A self-localized hole in strontium metaborate in #60 was studied in r2SCAN meta-GGA, where its self-trapping energy E_ST equals 1.02 eV, its energy level above the valence band maximum equals 2.44 eV, its lattice distortion energy equals 1.42 eV and its migration barrier equals 0.42 eV.
A self-localized hole in AgAl3As2Te2 in #115 was studied in r²SCAN+rVV10 (remark: no self-trapped carrier was found), where its self-trapping energy E_ST equals 0.00 eV.
A self-localized hole in Hf2ON2 in #1 was studied in r2SCAN meta-GGA, where its self-trapping energy E_ST equals 0.23 eV, its energy level above the valence band maximum equals 0.71 eV and its lattice distortion energy equals 0.48 eV.
A small electron polaron in BaB2Se4 in #66 was studied in r²SCAN+rVV10 (remark: no self-trapped carrier was found), where its self-trapping energy E_ST equals 0.00 eV.
A self-localized hole in Zn4SeS3 in #215 was studied in r2SCAN meta-GGA (remark: no self-trapped carrier was found), where its self-trapping energy E_ST equals 0.00 eV.
A self-trapped electron in DyPdBi in F-43m was studied in r2SCAN meta-GGA (remark: no self-trapped carrier was found), where its self-trapping energy E_ST equals 0.00 eV.
Within r2SCAN meta-GGA, a self-trapped hole in MgAl2O4 spinel in Fd-3m is found to have a self-trapping energy E_ST of 0.67 eV, an energy level above the valence band maximum of 2.09 eV and a lattice distortion energy of 1.42 eV.
Within r2SCAN meta-GGA, a small electron polaron in silver gold oxide AgAuO2 in #14 (remark: no self-trapped carrier was found) is found to have a self-trapping energy E_ST of 0.00 eV.
A self-localized hole in brookite titanium dioxide was studied in r2SCAN meta-GGA, where its self-trapping energy E_ST equals 0.23 eV, its energy level above the valence band maximum equals 1.12 eV, its lattice distortion energy equals 0.89 eV and its migration barrier equals 0.09 eV.
Within r2SCAN meta-GGA, a small electron polaron in indium tin oxide In2SnO5 in #63 (remark: no self-trapped carrier was found) is found to have a self-trapping energy E_ST of 0.00 eV.
A small electron polaron in magnesium zinc nitride Mg2ZnN2 in #139 was studied in r2SCAN meta-GGA (remark: no self-trapped carrier was found), where its self-trapping energy E_ST equals 0.00 eV.
A small electron polaron in silver platinum oxide AgPtO2 in #10 was studied in r2SCAN meta-GGA (remark: no self-trapped carrier was found), where its self-trapping energy E_ST equals 0.00 eV.
A small electron polaron in C4H2Cl2N4O2 in #15 was studied in r²SCAN+rVV10, where its self-trapping energy E_ST equals 0.31 eV, its trap level below the conduction band edge equals 0.72 eV, its lattice distortion energy equals 0.41 eV and its migration barrier equals 0.14 eV.
Within r2SCAN meta-GGA, a small electron polaron in In(SeO3)(OH) in #2 is found to have a self-trapping energy E_ST of 1.24 eV, a trap level below the conduction band edge of 3.33 eV, a lattice distortion energy of 2.09 eV and a migration barrier of 0.95 eV.
Within r²SCAN+rVV10, a small electron polaron in C4H7ClN2Na2O4S in #74 is found to have a self-trapping energy E_ST of 0.39 eV, a trap level below the conduction band edge of 1.42 eV, a lattice distortion energy of 1.03 eV and a migration barrier of 0.22 eV.
Within r²SCAN+rVV10, a small electron polaron in cubic potassium antimonide (remark: no self-trapped carrier was found) is found to have a self-trapping energy E_ST of 0.00 eV.
A small electron polaron in wurtzite-derived Mg2SbN3 was studied in r2SCAN meta-GGA (remark: no self-trapped carrier was found), where its self-trapping energy E_ST equals 0.00 eV.
A small electron polaron in magnesium cadmium telluride MgCd3Te4 in #38 was studied in r²SCAN+rVV10 (remark: no self-trapped carrier was found), where its self-trapping energy E_ST equals 0.00 eV.
A self-localized hole in X1-LSO was studied in r2SCAN meta-GGA, where its self-trapping energy E_ST equals 0.69 eV, its energy level above the valence band maximum equals 2.18 eV and its lattice distortion energy equals 1.49 eV.
Within r2SCAN meta-GGA, a self-trapped hole in α-PbO2-type GeO2 in Pbcn is found to have a self-trapping energy E_ST of 0.62 eV, an energy level above the valence band maximum of 1.77 eV and a lattice distortion energy of 1.15 eV.
Within r2SCAN meta-GGA, a self-trapped hole in KHfS2F in P21/m is found to have a self-trapping energy E_ST of 0.26 eV, an energy level above the valence band maximum of 1.15 eV, a lattice distortion energy of 0.89 eV and a migration barrier of 0.08 eV.
Within r²SCAN+rVV10, a self-localized hole in cesium hexachlorogermanate in #225 is found to have a self-trapping energy E_ST of 0.66 eV, an energy level above the valence band maximum of 2.12 eV and a lattice distortion energy of 1.46 eV.
A self-localized hole in K2NiF4-type dicalcium silicate in #139 was studied in r2SCAN meta-GGA, where its self-trapping energy E_ST equals 0.42 eV, its energy level above the valence band maximum equals 1.40 eV, its lattice distortion energy equals 0.98 eV and its migration barrier equals 0.17 eV.
A self-localized hole in K4Nb8SiO18(PO4)4 in #115 was studied in r2SCAN meta-GGA (remark: By its imaginary polar vibration the perfect crystal would distort at 0 K, and these numbers are for the undistorted form), where its self-trapping energy E_ST equals 1.31 eV, its energy level above the valence band maximum equals 2.73 eV, its lattice distortion energy equals 1.39 eV and its migration barrier equals 0.68 eV.